{"formula": "Ga₃SiCN₃", "sg": "#156", "xc": "r2SCAN meta-GGA", "magnetization M [μB per atom]": 0.00}
{"formula": "BaSi2-type barium digermanide", "xc": "r2SCAN+rVV10", "mass per unit volume [g cm⁻³]": 5.22, "E_hull (compound itself excluded from the hull) [meV atom⁻¹]": -48, "cohesive energy (E_coh) [eV per atom]": 4.09, "measured": "density 5.14 g/cm³ (orthorhombic BaSi2 type)"}
{"formula": "BaHgS₂(101)", "sg": "#26", "xc": "r2SCAN meta-GGA", "γ_surf [J m⁻²]": 0.49}
{"formula": "Pd₅PbAs", "sg": "#123", "xc": "r2SCAN meta-GGA", "mean atomic volume [A^3/atom]": 16.8}
{"formula": "Ti₄AlC₃(101̄2)", "sg": "#194", "xc": "r2SCAN meta-GGA", "E_vac − EF [eV]": 3.50}
{"formula": "La₄AsTe₇", "sg": "#115", "xc": "r2SCAN+rVV10", "mean atomic volume [A^3/atom]": 30.9}
{"formula": "Ba3Mo2O8", "sg": "C2/c", "xc": "r2SCAN meta-GGA", "formation energy per atom [eV per atom]": -2.67}
{"formula": "Sc₂Zr₂Co₂In₅", "sg": "#10", "xc": "PBEsol+DMFT at 600 K with a fixed double counting, paramagnetic", "DMFT spectral gap in the paramagnetic state [eV]": 0.0, "m*/m_band (DMFT)": 1.11, "Sommerfeld constant per formula unit calculated within DMFT [mJ/(mol K²)]": 18.3, "largest instantaneous local magnetic moment along one axis from DMFT [μ_B]": 1.44, "largest long-lived local moment along one axis in paramagnetic DMFT [μ_B]": 0.17}
{"formula": "GaSbO4·H2O", "sg": "P-1", "xc": "the RPA on the volume (on r2SCAN's orbitals)", "equilibrium volume V0 within the random phase approximation (RPA) [A^3/atom]": 10.62}
{"formula": "Zr₂Mo₂C₃", "sg": "#166", "case": "double counting: fixed, bands: r2scan, kelvin: 600", "xc": "r2SCAN+DMFT at 600 K with a fixed double counting, paramagnetic", "DMFT spectral gap in the paramagnetic state [eV]": 0.0, "m*/m_band (DMFT)": 1.09, "Sommerfeld constant per formula unit calculated within DMFT [mJ/(mol K²)]": 8.4, "largest long-lived local moment along one axis in paramagnetic DMFT [μ_B]": 0.09, "largest instantaneous local magnetic moment along one axis from DMFT [μ_B]": 1.75}
{"formula": "1T-zirconium diselenide", "sg": "#164", "xc": "r2SCAN+rVV10", "magnetization M [μB per atom]": 0.00}
{"formula": "ScSbTe", "sg": "P4/nmm", "xc": "vdW-DF-cx", "formation energy per atom [eV per atom]": -0.92}